Crystal	Case	Method	Length of the new Cu-N bond in the product [Å]	Length of the new H-O bond in the product [Å]
alpha-cristobalite SiO2 (101) surface, single silanol coverage 4.9 /nm²	reaction O-Cu(hfac)* + N2H4 → O-Cu(NHNH2)* + Hhfac (co-reactant's ligand exchange; following O-H* + Cu(hfac)2 → O-Cu(hfac)* + Hhfac; the grafted Cu is bonded to one O of the surface), A = 1.63 nm² per surface cell	r2SCAN+rVV10	1.79	0.97